DFT results

According to r2SCAN meta-GGA, AuY8Se4S3 in R-3m has a formation energy of -1.98 eV atom⁻¹.
According to r2SCAN meta-GGA, BiPd6 in R-3m has a formation energy of -0.13 eV atom⁻¹.
At the r²SCAN+rVV10 level, C10H10Cl6N2O2U in P-1 shows a formation energy of -0.61 eV atom⁻¹.
At the r2SCAN meta-GGA level, SrPtGa3 in Cmcm shows a formation energy of -0.76 eV atom⁻¹.
At the r²SCAN+rVV10 level, ScAgTlBr6 in C2 shows a formation energy of -1.15 eV atom⁻¹.
According to r²SCAN+rVV10, InYS2 in R3m has a formation energy of -1.61 eV atom⁻¹.
At the r2SCAN meta-GGA level, AgZr3C in Cmcm shows a formation energy of -0.48 eV atom⁻¹.
According to r²SCAN+rVV10, C13H12ClN3O3S in P-1 has a formation energy of -0.21 eV atom⁻¹.